DFT results

compound & symmetry & system & theory & remark & result \\
\hline
RP-phase Sr3Zr2O7 & - & stress-free, space group Cmc21, the ideal Ruddlesden-Popper cell's axes a ≤ b, single domain at 0 K and fixed strain & DFT (PBEsol) & not checked against measurements & static permittivity along a 32.5; static permittivity along b 32.5; static permittivity along c 19.1 \\
methyl-functionalized amorphous SiO2 (model of SiOCH) with 2.8 Si-CH3/nm² and 1.4 OH/nm² & - & reaction O-H* + AlHMe2 → O-AlMe2* + H2 (AlHMe2 = hydridodimethylaluminium), 1.45 nm² cell, gas at 10 Pa & transition-state theory on HSE06-D3(BJ)//r²SCAN+rVV10 & r2SCAN+rVV10 missed its lab check on sticking probabilities; one patch of a glass that a learned potential made; the slab may have a lower form & log10 of the net rate per site in s⁻¹, ignoring competing reactions (150 °C) 4.5; log10 of the net rate per site in s⁻¹, ignoring competing reactions (250 °C) 4.5; log10 of the net rate per site in s⁻¹, ignoring competing reactions (350 °C) 4.4; log10 of the net rate per site in s⁻¹, ignoring competing reactions (450 °C) 4.2 \\
amorphous In-Ga-O with In:Ga = 1:1 & - & O atom (bonded to 2 In and 1 Ga; 3.33 Å from the defect) at an O vacancy (charge 0; the missing O was bonded to 2 In and 1 Ga; nearest metals Ga at 1.7 Å, In at 1.9 Å, In at 2.0 Å, Ga at 3.7 Å and In at 3.7 Å) & r2SCAN meta-GGA & such values missed their lab check; a learned potential made the glass; the structure isn't a minimum in HSE06 & quadrupole coupling C_Q of ¹⁷O 3.86 MHz; field-gradient asymmetry η 0.55 \\
amorphous HfO2 with 6.7 OH/nm² & - & reaction [C2H3O2]* + HfCl4 → Cl* + [C2H3O2]HfCl3* at a full inhibitor layer of acetic acid (bound by AcOH + OH* → C2H3O2* + H2O; 6.7 per nm²), less one molecule per cell,, 1.19 nm² cell, gas at 10 Pa & transition-state theory on optB88-vdW//r²SCAN+rVV10 & not checked against measurements; an unconfirmed saddle; in the adsorbed product the ligand only bridges to the surface; one patch of a glass that a learned potential made; with estimated vibrations & log10 of the reverse rate constant in s⁻¹ (250 °C) 2.1 \\
a-In–Ga–Zn–O with cation ratio In:Ga:Zn = 2:2:1 & - & O atom (neighbours Ga at 1.82 Å (which has 4 O), Ga at 1.88 Å (6 O), Ga at 2.07 Å (5 O); 2.54 Å from the defect) at interstitial H (charge -1; as H on metal; nearest metals Ga at 1.8 Å, In at 2.0 Å, In at 2.7 Å, In at 3.0 Å and Ga at 3.0 Å) & r²SCAN ΔSCF & not checked against measurements; a learned potential made the glass; usually not the lowest form at this charge; without the cell's charged background, about 0.2 eV higher per unit of positive charge & core-level O 1s binding-energy shift (relative to its element's mean in the defect-free film) -0.07 eV \\
SiO2 on Si(110) & - & O atom (bonded to 2 Si at 1.61 Å with an angle of 145°; 3.5 Å from the defect's centre; 5.0 Å into the amorphous SiO2 from the interface) at an O vacancy (charge 0; 3.4 Å into the amorphous SiO2 from the interface) in a stack & HSE06 ΔSCF & atoms' shifts narrowly missed their lab check; one small model of the interface & core-level O 1s binding-energy shift (relative to the same atom without the defect) -0.10 eV \\
single Cs atom on free-standing monolayer 1H-MoS2 with a V_MoS3 vacancy complex (one Mo and three neighbouring S, cut from the upper face) & - & where it lands from above & r²SCAN+rVV10 & - & Bader charge of Cs 0.88 e; Hirshfeld moment of Cs 0.01 μB; net spin moment 1 μB; shortest Cs-S distance 3.55 Å; shortest Cs-Mo distance 4.01 Å \\
diplatinum silicide (Pt2Si) & I4/mmm & Pt_Si-V_Si pair & r2SCAN meta-GGA & not checked against measurements; a lower path may exist & migration volume (in the basal plane) 3.6 Å³; Vineyard attempt frequency (in the basal plane) 180 THz; magnitude of the saddle's imaginary frequency (in the basal plane) 3.3 THz \\
clean Ru(0001) & - & inhibitor layer of N,N-dimethylaniline (bound by PhNMe2 → C8H10N* + ½ H2), 1.57 nm² cell & rev-vdW-DF2//r²SCAN+rVV10 & r2SCAN+rVV10 missed its lab check on layers' densities and losses & saturation coverage (until sites run out or further molecules gain over 2.0 eV less than the first) 1.9 molecules per nm² \\
amorphous InGaZnO4 quenched at 270 K/ps & - & random O atom, defect-free & r²SCAN with half a core hole & such values missed their lab check; a learned potential made the glass & onset of the O K-edge absorption (where the cross-section reaches 0.25 Mb, with 1 eV broadening, calibrated to ZnO's measured peak, mean over the 5 sites where it's bonded to 1 In, 1 Ga and 1 Zn) 531.98 eV; onset of the O K-edge absorption (where the cross-section reaches 0.25 Mb, with 1 eV broadening, calibrated to ZnO's measured peak, mean over the 3 sites where it's bonded to 1 In, 1 Ga and 2 Zn) 532.17 eV; onset of the O K-edge absorption (where the cross-section reaches 0.25 Mb, with 1 eV broadening, calibrated to ZnO's measured peak, mean over the 3 sites where it's bonded to 1 In and 2 Zn) 531.27 eV; onset of the O K-edge absorption (where the cross-section reaches 0.25 Mb, with 1 eV broadening, calibrated to ZnO's measured peak, mean over the 3 sites where it's bonded to 1 In and 3 Zn) 531.84 eV; centroid of the O K-edge absorption (over 528 to 548 eV, with 1 eV broadening, calibrated to ZnO's measured peak, mean over 32 sites) 538.74 eV; centroid of the O K-edge absorption (over 528 to 548 eV, with 1 eV broadening, calibrated to ZnO's measured peak, lowest of 32 sites) 537.98 eV \\
gaseous Mo(CO)2(PH3) & - & name: dicarbonyl(phosphine)molybdenum & r²SCAN-D4//ωB97X-D3(BJ) & not checked against measurements; a ground state's spin is unsure & adiabatic ionization energy 7.19 eV \\
wet-etch step in which aqueous HF breaks the Al-N bond of [Al(OH)3-NH2]⁻ (model cluster for AlN at high pH) & - & 3 further explicit waters, etchant at 1 mol/L, a path on which the metal first binds the new group & LC-ωPBE-D3(BJ)/SMD//B3LYP-D4 & this method missed its lab check; includes the metal's uptake of water; the metal may hold too few waters & Gibbs energy of the reactant complex relative to the separated reactants (25 °C) -66.7 kJ/mol; Gibbs energy of the first transition state relative to the separated reactants (Al-F forms, 25 °C) -60.7 kJ/mol; Gibbs energy of the intermediate relative to the separated reactants (with the bond whole and a new group other than water on the metal, 25 °C) -106.7 kJ/mol; Gibbs energy of the second transition state relative to the separated reactants (Al-N breaks, 25 °C) -90.5 kJ/mol; Gibbs energy of the product complex relative to the separated reactants (25 °C) -100.6 kJ/mol \\
fluorine interstitial defect in amorphous In-Ga-Zn oxide of metal composition In:Ga:Zn = 4:1:1 & - & at a site where it rests at charge -1 as a fluoride ion, with F bonded to In at 2.20 Å, In at 2.26 Å, Fermi level at the conduction band minimum, against ½F2 & HSE06 hybrid DFT & a learned potential made the glass; not checked against measurements; one site in one model; includes a lasting rearrangement of the glass & formation energy (charge -1) -2.85 eV \\
N,N'-dimethyl-2,4-pentanediimine (enamine) adsorbed on bare Cu(111) & - & coverage 1.14 per nm², intact & r²SCAN+rVV10 & - & net Bader charge on the adsorbate 0.00 e; work function change on adsorption -2.00 eV \\
clean (100)-oriented TiN surface & - & tetrakis(dimethylamido)hafnium adsorbed on a full inhibitor layer of acetylacetone (enol) (bound by Hacac → C5H7O2* + ½ H2; 3.4 per nm²), 1.78 nm² cell, gas at 10 Pa & transition-state theory on r²SCAN+rVV10 & not checked against measurements; its electronic state is in doubt; with estimated vibrations & log10 of the equilibrium fractional coverage by the intact molecule, ignoring reactions (250 °C) -9.3 \\
ruthenium silicide (Ru2Si) & Pnma & Ru randomly substituted for Si, 6.2 per 100 lattice sites, or 19% of the Si sites & LDA on PBEsol geometries & - & density of states at the Fermi level 0.75 states/(eV atom) \\
cobalt disilicide (CoSi2) & - & (335) surface plane, fluorite structure, unreconstructed, terrace ending in a whole Si-Co-Si layer, vicinal to (111), second lowest-energy edge termination in PBEsol at midway chemical potentials, whose least coordinated atom is Si with 5 neighbours, stoichiometric & LDA on rescaled PBEsol geometries & not checked against measurements & surface energy 2.21 J/m2 \\
anatase-phase TiO2 with 1 Pb substituted for Ti and 1 O atom removed in a cell of 12 formula units & - & lowest arrangement found, stress-free, space group P1, the ideal anatase cell's axes a ≤ b & PBEsol on r²SCAN+rVV10 geometries & not checked against measurements; the anatase cell is partly reconstructed & mean Born effective charge of O along a -2.95 e; mean Born effective charge of O along b -3.17 e; mean Born effective charge of O along c -2.74 e \\
reaction cyclo[CH(SiCl2)CHCHCHCH]* → (Cp)* + SiCl2* on ZrSi2(021) & - & - & non-spin-polarized r²SCAN+rVV10//rev-vdW-DF2 & the same calculation in rev-vdW-DF2 missed its lab check; these minima needn't be the lowest & forward barrier from the local minimum just before the transition state 0.007 eV; reverse barrier from the local minimum just after the transition state 0.296 eV \\
am-In2O3 & - & O atom (bonded to 4 In; 3.12 Å from the defect) at interstitial H (charge -1; as a hydroxyl; nearest metals In at 2.6 Å, In at 2.7 Å, In at 2.8 Å, In at 2.9 Å and In at 2.9 Å) & r2SCAN meta-GGA & not checked against measurements; a learned potential made the glass; it may ionize in a larger cell; metals trap two of the electrons, and in HSE06 such forms are almost never as stable as charge +1; includes a lasting rearrangement of the glass; without the cell's charged background, about 0.2 eV higher per unit of positive charge; with the core hole its sign may differ & initial-state O 1s binding-energy shift (relative to its element's mean in the defect-free film) 0.09 eV; initial-state O 1s binding-energy shift (relative to the same atom without the defect) -0.12 eV \\
gas-phase reaction SnCl3(NCO) → SnCl3 + NCO & - & - & ωB97M-V//PBE0-D3(BJ) & not checked against measurements & bond dissociation enthalpy at 298 K 338.2 kJ/mol; Gibbs energy of reaction at 298 K and 1 bar 292 kJ/mol; Gibbs energy of reaction at 500 K and 1 bar 259 kJ/mol; Gibbs energy of reaction at 700 K and 1 bar 226 kJ/mol \\
gaseous benzotriazole & - & - & binary-encounter-Bethe (BEB) theory on Hartree-Fock orbitals with an ωB97M-V threshold & not checked against measurements & electron-impact ionization rate coefficient (Maxwellian electrons, kT = 2 eV) 4.9e-16 m³/s; electron-impact ionization rate coefficient (Maxwellian electrons, kT = 3 eV) 3.5e-15 m³/s; electron-impact ionization rate coefficient (Maxwellian electrons, kT = 5 eV) 2.1e-14 m³/s; electron-impact ionization rate coefficient (Maxwellian electrons, kT = 10 eV) 1.1e-13 m³/s \\
cadmium sulfide (CdS) & P63mc & intrinsic I2 fault on the (0001) plane, under 2% compressive biaxial strain in the plane & HSE06 on r²SCAN geometries & - & step in an electron's potential energy across the fault (going towards the cation face) -0.053 eV \\
gaseous CFI3 & - & name: fluorotriiodomethane & binary-encounter-Bethe (BEB) theory on Hartree-Fock orbitals with an ωB97M-V threshold & not checked against measurements & peak total electron-impact ionization cross section 17.1 Å²; electron energy at the peak of the ionization cross section 60 eV \\